{"formula": "second intermediate in the aqueous cleavage of the Si-O bond of SiF2-O in the ring SiF2O(SiH2O)4 (a cluster model of SiO2) by HF with H3O⁺", "case": "3 further explicit waters, etchant at 1 mol/L, its parts already together, associative path; at this point: adduct", "xc": "ωB97M-V/SMD//B3LYP-D4", "Si-O Wiberg bond order (bond to the leaving group)": 0.40, "intrinsic atomic orbital charge on the central Si [e]": 2.03, "intrinsic atomic orbital charge on the leaving O [e]": -0.86}
{"formula": "wurtzite BeO", "case": "oxygen vacancy (V_O), most stable geometry for each charge state", "xc": "DD-r²SCAN", "remark": "not checked against measurements", "lowest principal value of the elastic dipole (positive if it expands the crystal) (charge 0) [eV]": -2.9, "middle principal value of the elastic dipole (positive if it expands the crystal) (charge 0) [eV]": -2.4, "highest principal value of the elastic dipole (positive if it expands the crystal) (charge 0) [eV]": -2.4}
{"formula": "beta-Ga2O3", "sg": "C2/m, no. 12", "case": "vacancy on Ga's site, octahedrally coordinated Ga site, q = -3, without phonon-carrier scattering, orientation-averaged", "xc": "PBEsol (partly with r²SCAN force constants) + T-matrix and Boltzmann transport", "remark": "the same calculation in r2SCAN missed its lab check on dopants that give free carriers; the defect's scattering is probably a little low; a lower structure may have been missed; this charge state may not be the stable one", "threshold defect concentration (lowering the lattice thermal conductivity at 300 K by 10%) [cm⁻³]": 2.7e+19, "threshold defect concentration (lowering the lattice thermal conductivity at 300 K by 50%) [cm⁻³]": 4e+20}
{"formula": "reaction CH3C(CH3)CHC(CH3)CH3* → Hdmpd* + H* on Ru(10-11)", "case": "Hdmpd: 2,4-dimethyl-1,3-pentadiene", "xc": "optB88-vdW//rev-vdW-DF2", "remark": "not checked against measurements", "reaction energy (each species adsorbed separately) [eV]": -0.74}